Computed values

Q: What does CHGNet 0.3.0 (machine-learned potential) give for Hg4S2SeTe in P-4m2, No. 115 (+2.4% isotropic strain within the (110) plane)?
A: The strain energy is 1.670 meV atom⁻¹ and the mean in-plane stress σ∥ (positive = tensile) is 0.374 GPa.

Task: estimate the SevenNet-0 (machine-learned potential) result for brookite titanium dioxide in Pbca, No. 61 (ε_biax = +3% in the (100) plane, all other strains zero).
Answer: strain energy 22.04 meV atom⁻¹ and mean in-plane stress σ∥ (positive = tensile) 9.632 GPa

Task: estimate the GGA-PBE result for CsIKNO8 in I-4m2, No. 119 (uniaxial [110] strain of +2.4%).
Answer: strain energy 0.265 meV atom⁻¹ and σ (uniaxial, tension positive) 0.228 GPa

Q: What does PET-OMat-S (machine-learned potential) give for PbSnTe2 in P4/mmm, No. 123 (uniaxial [001] strain of +2.4%)?
A: The strain energy is 5.355 meV atom⁻¹ and the σ (uniaxial, tension positive) is 1.969 GPa.

Q: What does CHGNet 0.3.0 (machine-learned potential) give for trilayer nickelate La438 (-1% isotropic strain within the (001) plane)?
A: The strain energy is 2.134 meV atom⁻¹ and the mean in-plane stress σ∥ (positive = tensile) is -2.695 GPa.

Q: What does PET-MAD-S 1.6 (machine-learned potential) give for ordered Ta0.2Nb0.8N in Cm, No. 8 (uniaxial [001] strain of -2%)?
A: The strain energy is 7.182 meV atom⁻¹ and the σ (uniaxial, tension positive) is -10.86 GPa.

Q: What does MACE-MPA-0 (machine-learned potential) give for CdCu2O4Sn in P312, No. 149 (ε_biax = +3% in the (10-10) plane, all other strains zero)?
A: The strain energy is 20.80 meV atom⁻¹ and the mean in-plane stress σ∥ (positive = tensile) is 7.120 GPa.

Q: What does GGA-PBEsol give for ordered Ba0.25Sr0.75F2 in R-3m, No. 166 (ε_biax = +1% in the (0001) plane, all other strains zero)?
A: The strain energy is 1.017 meV atom⁻¹ and the mean in-plane stress σ∥ (positive = tensile) is 1.491 GPa.

Task: estimate the LAK result for half-Heusler titanium cobalt antimonide (uniaxial [110] strain of -2.4%).
Answer: strain energy 6.613 meV atom⁻¹ and σ (uniaxial, tension positive) -5.082 GPa

Q: What does PET-OMAD-S+D3(BJ) (machine-learned potential) give for TiAsCl in P3m1 (+0.5% biaxial strain in the (0001) plane)?
A: The strain energy is 0.150 meV atom⁻¹ and the mean in-plane stress σ∥ (positive = tensile) is 0.265 GPa.

Task: estimate the PET-OMAD-S+D3(BJ) (machine-learned potential) result for GaAlO3 in R32 (+1.2% uniaxial strain along [0001]).
Answer: strain energy 1.294 meV atom⁻¹ and σ (uniaxial, tension positive) 3.791 GPa

Task: estimate the SevenNet-0 (machine-learned potential) result for Co9NbTa2 in P4/mmm, No. 123 (uniaxial [110] strain of +1.5%).
Answer: strain energy 1.450 meV atom⁻¹ and σ (uniaxial, tension positive) 2.494 GPa

Task: estimate the PET-OMat-S+D3(BJ) (machine-learned potential) result for MoSe4Te4W3 in Pmm2, No. 25 (uniaxial [001] strain of -3%).
Answer: strain energy 8.431 meV atom⁻¹ and σ (uniaxial, tension positive) -4.155 GPa

Task: estimate the PET-OMAD-S+D3(BJ) (machine-learned potential) result for Sr6Ru2ZnO12 in C2/m (-2.4% biaxial strain in the (001) plane).
Answer: strain energy 12.77 meV atom⁻¹ and mean in-plane stress σ∥ (positive = tensile) -6.898 GPa

Task: estimate the PET-OMat-S (machine-learned potential) result for Au2AlPbO4 in P-6m2 (+2% biaxial strain in the (0001) plane).
Answer: strain energy 4.569 meV atom⁻¹ and mean in-plane stress σ∥ (positive = tensile) 2.466 GPa

Q: What does SevenNet-l3i5 (machine-learned potential) give for Zr2HfTiO8 in P1 (-0.5% biaxial strain in the (100) plane)?
A: The strain energy is 0.617 meV atom⁻¹ and the mean in-plane stress σ∥ (positive = tensile) is -1.705 GPa.